When Gd3Y13O24 [P1, #1] is calculated with HSE06, on the structure from r2SCAN, of the electrons alone, at long wavelengths, the double refraction is 0.001 and the refr. index is 1.894.
We ran DFT (r2SCAN) on Ta8WRe3Au12 [Pm, #6] and found that its computed E_g is 0.00 eV.
We ran r2SCAN+DMFT at 600 K with a fixed double counting on CoNiB [Fmmm, #69] (double counting: fixed, bands: r2scan, kelvin: 600) and found that its relative change in ρ at one-tenth of the assumed scattering rate is 74 %.
When MgAl3 (101) [P4/mmm, #123] is calculated with DFT (r2SCAN), the γ_surf is 0.90 J m-2.
When TiNb2O3 [P4/mmm, #123] is calculated with hybrid DFT (HSE06), the computed E_g is 0.00 eV.
We ran DFT (r2SCAN) on La2TaVO8 [Cm, #8] and found that its cell volume per atom is 13.0 Å3/atom.
When calcium-intercalated graphite (CaC6) is calculated with DFT (r2SCAN), the cell volume per atom is 10.3 Å3/atom.
When HfB2O5 [P1, #1] (temperature: 300) is calculated with hybrid DFT (HSE06), the component of the lattice thermal conductivity tensor along c at 300 K (DFT-HSE06, BTE) is 20.82 W/(m·K).